Simulation summary

The point defect Ti_{i} in h-boron nitride in #194 was studied in r2SCAN+rVV10, where its nearest-neighbour Ti–N distance, charge state +2 equals 2.29 Å, its nearest-neighbour Ti–N distance, charge state +1 equals 2.33 Å, its nearest-neighbour Ti–B distance, charge state 0 equals 2.28 Å and its nearest-neighbour Ti–B distance, charge state -1 equals 2.28 Å.

Within DD-RSH-CAM, the point defect Ti_{i} in gallium nitride (GaN) (remark: this charge state isn't settled) is found to have a nearest-neighbour Ti–N distance, charge state +4 of 1.88 Å, a nearest-neighbour Ti–N distance, charge state +3 of 1.84 Å and a nearest-neighbour Ti–N distance, charge state +2 of 2.10 Å.

The point defect Ti_{i} in aluminum nitride (AlN) was studied in DFT (r2SCAN), where its nearest-neighbour Ti–N distance, charge state +4 equals 1.83 Å, its nearest-neighbour Ti–N distance, charge state +3 equals 1.85 Å, its nearest-neighbour Ti–N distance, charge state +2 equals 2.01 Å, its nearest-neighbour Ti–N distance, charge state +1 equals 2.12 Å and its nearest-neighbour Ti–N distance, charge state 0 equals 2.15 Å.

Within hybrid DFT (HSE06), the point defect Ti_{i} in InAl7N8 in #8 (chemically ordered alloy) is found to have a nearest-neighbour Ti–N distance, charge state +4 of 1.83 Å, a nearest-neighbour Ti–N distance, charge state +3 of 1.87 Å, a nearest-neighbour Ti–N distance, charge state +2 of 2.05 Å and a nearest-neighbour Ti–N distance, charge state +1 of 2.19 Å.

Within DFT (r2SCAN), the point defect Ti_{Si} in alpha-silicon nitride (6c site, 4-fold coordinated by nitrogen, average site–N distance 1.74 Å) (remark: this charge state isn't settled) is found to have a nearest-neighbour Ti–N distance, charge state +1 of 1.88 Å and an off-center distance of the Ti dopant, charge state +1 of 0.11 Å.

Within DD-RSH-CAM, interstitial Ti in YAl3N4 in Cm (an ordered alloy) (remark: this charge state isn't settled) is found to have a nearest-neighbour Ti–N distance, charge state +4 of 1.88 Å, a nearest-neighbour Ti–N distance, charge state +3 of 1.91 Å, a nearest-neighbour Ti–N distance, charge state +1 of 2.13 Å and a nearest-neighbour Ti–N distance, charge state -3 of 2.10 Å.

The point defect Ti_{Si} in silicon carbodiimide nitride (Si2CN4) in #41 was studied in hybrid DFT (HSE06) (remark: this charge state isn't settled), where its nearest-neighbour Ti–N distance, charge state 0 equals 1.87 Å, its off-center distance of the Ti dopant, charge state 0 equals 0.13 Å, its nearest-neighbour Ti–N distance, charge state -1 equals 1.96 Å, its off-center distance of the Ti dopant, charge state -1 equals 0.26 Å, its nearest-neighbour Ti–N distance, charge state -2 equals 2.07 Å and its off-center distance of the Ti dopant, charge state -2 equals 0.43 Å.